## wurtzite ZnS with Cd on 33.3% of the cation sites, stress-free, one quasi-random Zn32Cd16S48 cell
r2SCAN+rVV10 results
average Bader charge of Zn: 0.97 e
average Bader charge of Cd: 0.93 e
average Bader charge of S: -0.96 e

## monoclinic hafnium oxide, missing O atom complexed with a Ca-for-Hf substitution, charge -2, on the O site with 3 Hf at 2.04 to 2.14 Å, atom: Ca with 6 O at 2.20 to 2.46 Å, part of the defect
PBEsol ΔSCF on r2SCAN geometries results
remark: such values missed their lab check, which had only other elements
Ca 2p binding energy minus that of calcium substituting for hafnium in charge state -2: -0.22 eV

## hydrolysis of B-N in B(OH)2-NHBH2 (boron nitride cluster model) in aqueous solution, 3 further explicit waters, in pure water, associative path
ωB97M-V/SMD//B3LYP-D4 results
remark: this method missed its lab check; in ωB97M-V/SMD it lies below a neighboring minimum, so is no barrier from that side
free energy at 25 °C of the third activated complex (cleavage of the B-N bond) with the separated reactants taken as zero: 63.1 kJ/mol

## monoclinic arsenic triselenide in No. 14, Bi-for-Se substitution, on the 4e site with 2 As neighbours at a mean 2.45 Å, with the pure elements as reservoirs
DFT-HSE06 results
remark: not checked against measurements
defect formation energy at mid-gap: 1.11 eV
thermodynamically stable charge state at EF = E_VBM + Eg/2: 0.00 e
charge-state +3 formation energy (EF at the VB maximum): 0.36 eV
charge-state +1 formation energy (EF at the VB maximum): 0.48 eV
charge-state 0 formation energy (EF at the VB maximum): 1.11 eV
charge-state -1 formation energy (EF at the VB maximum): 2.26 eV

## wurtzite AlN with Li on 12.5% of the cation sites and Si on 25% of the cation sites, stress-free, one quasi-random Al30Si12Li6N48 cell, uniform polarization reversal through the layered hexagonal structure
r2SCAN+rVV10 results
remark: this method missed its lab check; real films switch at far lower fields
Ec (intrinsic, max. path slope, forward): 30.7 MV/cm
ideal coercive field from the steepest point of the switching energy profile, backward: 30.6 MV/cm

## Mg-substituted SiGe (F-43m, Ge-site dopant fraction 6.25%, dopant concentration 1.5×10²¹ cm⁻³), ordered alloy, periodic array of neutral dopants, at the undoped r2SCAN lattice, no spin-orbit coupling
DFT-r2SCAN results
remark: the same calculation in HSE06 missed its lab check
calculated doping-induced change in the separation of the host-like conduction and valence band edges: -0.278 eV

## hexagonal boron nitride, N on the B site complexed with a Mg-for-B substitution, at the measured lattice, charge +1
DFT-r2SCAN results
remark: such values missed their lab check
N 1s initial-state CLS (binding-energy scale, perfect-crystal reference) of one atom at a distance of 1.0 Å from the defect centre: 2.97 eV
initial-state ΔEB(N 1s), defective minus perfect crystal, for a single atom 1.8 Å from the defect centre (lower signed value of 2 site types there): -1.17 eV
initial-state N 1s core-level binding energy shift relative to the pristine crystal for an atom 1.8 Å from the defect center (higher value of 2 inequivalent site types at that distance): 8.59 eV
N 1s initial-state CLS (binding-energy scale, perfect-crystal reference) of one atom at a distance of 2.2 Å from the defect centre: 3.90 eV
N 1s initial-state CLS (binding-energy scale, perfect-crystal reference) of one atom at a distance of 2.4 Å from the defect centre: -1.77 eV
N 1s initial-state CLS (binding-energy scale, perfect-crystal reference) of one atom at a distance of 3.0 Å from the defect centre: 1.71 eV

## amorphous SiO2 on amorphous InGaZnO4 (model 2), Si atom (bonded to 3 O at 1.61 to 1.62 Å and 1 N at 1.69 Å; bonded to the added N; 5.2 Å into the amorphous SiO2 from the other interface) at an O vacancy with added NH (charge 0; 6.3 Å into the amorphous SiO2 from the interface) in a stack
r2SCAN ΔSCF on HSE06 geometries results
remark: atoms' shifts narrowly missed their lab check; one small model of the interface; the frozen core made Si's shifts 12% too large in test molecules
Si 2p core-level shift with respect to the mean binding energy in the interior of a-SiO2 without the defect: -0.41 eV

## beta-Ga2O3 in C2/m, Hf on Ga's site next to a vacancy of Ga, on the Ga site with 4 O neighbours at a mean 1.84 Å and the Ga site with 4 O neighbours at a mean 1.84 Å, net spin 1 μB at charge -1 and 0 μB at charge -2, in a metastable form at charge -2
DFT-HSE06 results
remark: it has rearranged away from the named sites; one charge is never the lowest (negative U); such values missed their lab check
relaxation energy in charge state -1, from the equilibrium geometry of charge state -2: 1.14 eV
Huang–Rhys factor on the q = -1 potential energy surface, starting from the q = -2 structure: 29
effective phonon energy at charge -1, -1/-2 configuration coordinate: 33 meV
relaxation energy in charge state -2, from the equilibrium geometry of charge state -1: 1.33 eV
Huang–Rhys factor on the q = -2 potential energy surface, starting from the q = -1 structure: 31
effective phonon energy at charge -2, -1/-2 configuration coordinate: 37 meV

## diffusion of the pair of substitutional Mn and a vacancy on Si sites along the Σ11 (113)[1-10] symmetric tilt grain boundary in fluorite NiSi2
DFT-r2SCAN results
remark: not checked against measurements
barrier height for diffusive migration along [1-10]: 2.22 eV
barrier height for diffusive migration along [33-2]: 2.59 eV
lowest-direction migration energy relative to bulk: 0.80 eV
migration barrier in the easiest direction minus the bulk's, plus the segregation energy: 0.06 eV

## F⁻-induced rupture of the Si–Si bond in the model silicon cluster SiH2F-SiH3 in water with NH4⁺ present, 3 further explicit waters, etchant at 1 mol/L, its parts already together, associative path
B3LYP-D4/C-PCM results
remark: this method missed its lab check
free energy rise between the two structures that determine the ωB97M-V barrier (25 °C): 78.2 kJ/mol

## regular O atom near the interface of SiO2 on Si0.75Ge0.25(001) strained to Si, 0.3 Å into the Si0.75Ge0.25 from interface 1, total charge +1, reaction: H in a bond of the channel → H on the interface's O
HISS + transition-state theory with a kT/h prefactor results
remark: one path at one site in one model; more than one step, with one saddle converged; not checked against measurements
lg(kf/s⁻¹), ZPE-corrected, at 125 °C: -9.7
lg(kf/s⁻¹), ZPE-corrected, at 400 °C: -0.2
log10 of the reverse-reaction rate per second with zero-point vibrational energy correction, 125 °C: -6.0
log10 of the reverse-reaction rate per second with zero-point vibrational energy correction, 400 °C: 2.0

## amorphous In-Ga-Zn oxide (In:Ga:Zn = 1:3:6), Ga atom (bonded to 4 O at 1.83 to 1.89 Å) (the highest in coupling of 3 such), defect-free, quenched sample 5
DFT-r2SCAN results
remark: such values missed their lab check; a learned potential made the glass
C_Q(⁷¹Ga): 14.1 MHz
asymmetry parameter η of the electric field gradient tensor: 0.84

## a (111) superlattice of rock-salt MgO and CaO, 2 and 2 cation planes in turn, stress-free, space group R-3m, pseudocubic axes a ≤ b ≤ c
DFT-PBEsol results
remark: the same calculation in r2SCAN+rVV10 missed its lab check
polar soft-mode frequency ωSM along a: 289 cm-1
soft-mode frequency along the b axis: 289 cm-1
frequency of the soft mode polarized along c: 289 cm-1
ratio of the soft-mode dielectric strength to the ionic permittivity along a: 0.28
soft-mode share of the b-axis lattice permittivity: 0.28
soft-mode fraction of the ionic dielectric constant along c: 0.28

## GaN(10-10), with one OH on each top Ga and one H on each top N, etch step *Ga + *OH + HF(g) + NH3(g) → *Ga-F + H2O(g) + NH3(g) (HF turning OH into H2O, with NH3 as the proton's relay), 0.99 nm² cell
rev-vdW-DF2//r2SCAN+rVV10 results
remark: not checked against measurements; a higher saddle may lie on the way; the saddle covers only a later part of the step; the saddle covers only part of the step
reverse activation energy relative to the adsorbed products: 0.15 eV

## amorphous In-Zn-O with In:Zn = 1:5, O atom (bonded to 2 In and 2 Zn; 2.53 Å from the defect) at an O vacancy (charge +2; the missing O was bonded to 4 Zn; nearest metals Zn at 1.9 Å, Zn at 2.2 Å, Zn at 2.5 Å, Zn at 2.5 Å and Zn at 3.3 Å)
DFT-r2SCAN results
remark: such values missed their lab check; a learned potential made the glass; the sign means little, as η is near 1
¹⁷O quadrupole coupling constant (C_Q): 1.71 MHz
asymmetry parameter η of the electric field gradient tensor: 0.99